Simulation summary

Calculations on interstitial Y in YAlO3 (Pnma) with r2SCAN with HSE06 band edges yield a charge-state transition level (0/-) referenced to the VBM of 6.55 eV, a charge-state transition level (0/-) under the CBM of 0.81 eV, a charge-state transition level (-/2-) referenced to the VBM of 6.82 eV, a charge-state transition level (-/2-) under the CBM of 0.54 eV, a charge-state transition level (2-/3-) referenced to the VBM of 7.18 eV and a charge-state transition level (2-/3-) under the CBM of 0.18 eV.
Calculations on ordered Ba0.5Sr0.5Cu (P6_3mc) with r2SCAN+rVV10 yield a ΔEf of 0.0 eV per atom.
With HSE06, we obtain for the hafnium self-interstitial in Li2HfO3 (lithium metahafnate) (C2/c) (remark: further charges may be stable) a charge-state transition level (-/2-) referenced to the VBM of 5.79 eV and a charge-state transition level (-/2-) under the CBM of 0.22 eV.
With r2SCAN+rVV10 with HSE06 band edges, we obtain for Mn on Sb's site in Sb2S3 (C2/m) (site 4i at 0.25 0 0.68) a ZPL (e⁻ capture at q = 0) of 1.20 eV, a reorganization energy for electron capture by the q = 0 defect of 0.51 eV, an average phonon energy for electron capture in charge state 0 of 30 meV, a lower bound on the electron–phonon coupling strength (Huang–Rhys S) for electron capture at defect charge 0 of 17.1, a classical electron capture barrier ΔEb (initial charge 0) of 0.23 eV and a luminescence band maximum for radiative capture of an electron by the defect with charge 0 of 0.68 eV.